DFT (r2SCAN) run on Ru3NiGeSi3 (space group Pm) finished: mass density = 8.021 g/cm^3, mean nearest-neighbour (NN) spacing = 2.397 Å, lattice parameter along the a axis = 5.675 Å, b lattice parameter = 3.004 Å, c = 6.300 Å, conventional unit cell angle β = 90.14 deg
DFT (PBE) run on PrCo9Ge2 (space group I41/amd) finished: cell volume per atom = 13.0 Å³ per atom